optB88-vdW gives ReTcO6 (P4/mmm) a B0 of 230 GPa.

optB88-vdW gives YAlO3 (Pnma) a ΔE relative to Pm-3m of -127.7 meV/atom.

DFT (r2SCAN) gives orthorhombic Ca2LuCoO5 (Ima2) a magnetization M of 0.00 μB/atom.

DFT (PBE) predicts that orthorhombic MgCd2Zn3O6 (C222) (applied [100]–[010] shear of +1.5%) has a strain-induced change in total energy of 0.501 meV/atom and a shear stress τ of 0.781 GPa.

DFT (PBEsol) predicts that C-type yttrium oxide (biaxially strained by -2% in the (001) plane) has a strain-induced change in total energy of 8.454 meV/atom and an average of the two in-plane principal stresses (tension taken as positive) of -4.617 GPa.

optB88-vdW gives tetragonal BeAu2 (I4/mmm) (remark: doubtful) a lowest Γ-point phonon frequency excluding acoustic modes (imaginary reported as negative) of 86.57 1/cm.

DFT (PBEsol) predicts that 15R-zinc sulfide (R3m) has a unit cell dimension a of 3.787 Å, a lattice parameter c of 46.47 Å, a ρ of 4.205 g/cm³, an average nearest-neighbor distance of 2.320 Å, a shortest S nearest-neighbour distance of 2.319 Å and a d_max from S to its first coordination shell of 2.325 Å. Experiment gives it a = 3.82, c = 46.8 Å (15R, hexagonal axes). Experiment gives ZnS (phase not stated) a density of 4.04 g/cm³.

DFT (PBE) predicts that rhombohedral strontium subnitride (Sr2N) (R-3m) has a bulk resistivity × MFP, basal plane of 26.07 10⁻¹⁶ Ω m² and a ρ × λ parallel to the c axis of 201.0 10⁻¹⁶ Ω m².

r²SCAN+D3(BJ)-ATM predicts that rutile-type copper(II) fluoride (P4_2/mnm) (biaxially strained by +2.4% in the (001) plane) has a magnetization M of 0.33 μB/atom.

DFT (PBE) gives tetragonal SnSi4C5 (I-4m2) (applied [110]–[001] shear of +2.25%) a calculated VBM–CBM gap of 1.10 eV.

LDA+U gives tetragonal TiVO4 (P-42_1m) a largest on-site spin moment of 1.000 Bohr magnetons.

PBE+D3 predicts that hexagonal InGaSeTe (P-6m2) (remark: doubtful) has a C44 of 8.09 GPa and a Poisson's ratio νH in the Hill approximation of 0.275.

PET-OMat-S (machine-learned potential) gives trigonal Cd2Zn2S3Se (P3m1) a lowest Γ-point phonon frequency excluding acoustic modes (imaginary reported as negative) of 36.02 1/cm.

PW91 gives a 2D form of Cu2WS2Se2 a calculated VBM–CBM gap of 1.46 eV.

PBE0@PBE gives trigonal Ga2AlP3 (P3m1) ((0001) plane strained biaxially by +2.4%, remaining dimensions unchanged) a calculated lowest direct bandgap of 2.782 eV.

RPBE gives rhombohedral sodium tetrachloroindate (NaInCl4) (R-3m) (remark: doubtful) a directionally averaged hole effective mass (harmonic mean) of 1.748 m₀.

DFT (PBE) gives Fe2CoNiB4 (Pm) (+2% biaxial strain in the (001) plane) a calculated VBM–CBM gap of 0.00 eV.

DFT (PBE) gives A15 Nb3Ge (Pm-3n) a unit cell dimension a of 5.160 Å, a ρ of 8.493 g/cm³ and an average nearest-neighbor distance of 2.656 Å. In experiments on it, a = 5.174 Å (β-W, arc-melted, annealed) and the density is 8.47 g/cm³ (β-W type, X-ray density).

AM05 gives monoclinic YLuAl2O6 (P2_1/c) a calculated lowest direct bandgap of 2.833 eV.

DFT (r2SCAN) gives Pd4GeSi3 (R3) a formation enthalpy of -0.29 eV/atom.

DFT (PBE) predicts that fluorite-type tin dioxide has an electronic DOS in a window of about ±0.2 eV centered on the Fermi energy of 0.030 states/eV per atom.

PET-OMat-S (machine-learned potential) predicts that spinel manganese thiochromite (Fd-3m) (remark: not the ground state) has a formation enthalpy of -0.71 eV/atom.

DFT (PBE) predicts that rhombohedral Li8CeO6 (R-3) has a V/N of 10.1 Å³ per atom.

PET-OMat-S (machine-learned potential) gives monoclinic In2Ga3AlP6 (Cm) a Debye temperature ΘD from the average sound velocity of 375.4 K.

PET-OMAD-S (machine-learned potential) predicts that tetragonal Ga2AlSbAs2 (I-4m2) has a C44 of 43.95 GPa, a Poisson's ratio νH in the Hill approximation of 0.261, a HV (empirical estimate) of 4.998 GPa, a speed of sound (longitudinal, polycrystalline) of 4.558 km/s, a transverse sound velocity vt of the polycrystalline aggregate of 2.593 km/s and a Debye temperature ΘD from the average sound velocity of 295.0 K.

WC predicts that tetragonal NbCo2Pt (P4/mmm) has a magnetization M of 0.18 μB/atom.

DFT (r2SCAN) gives tetragonal Fe2PtPd (P4/mmm) (in the ferromagnetic phase) an electronic DOS in a window of about ±0.4 eV centered on the Fermi energy of 0.607 states/eV per atom, a spin polarisation near the Fermi level of -60.20 % and a largest on-site spin moment of 3.404 Bohr magnetons.

PW91 gives trigonal HfCo2Cu (P3m1) an electronic DOS in a window of about ±0.2 eV centered on the Fermi energy of 0.866 states/eV per atom, a ⟨vF⟩ of 2.826 10⁵ m/s, a spin polarisation near the Fermi level of -44.73 % and a largest on-site spin moment of 1.711 Bohr magnetons.

DFT (PBEsol) gives Ni5AuSn2 (Amm2) (-3% uniaxial strain along [010]) a mean transverse strain ε_trans of 1.069 %.

MACE-MPA-0 (machine-learned potential) gives PbZnS2 (P3m1) (remark: without LO-TO splitting) an ω_max(Γ) of 275 1/cm.

DFT (PBE) gives trigonal HgZn3S4 (P3m1) (biaxially strained by +1.5% in the (0001) plane) (remark: without LO-TO splitting) an ω_max(Γ) of 316 1/cm.

DFT (PBEsol) predicts that tetragonal In2AlSb3 (I-4m2) (remark: without LO-TO splitting) has an ω_max(Γ) of 304 1/cm.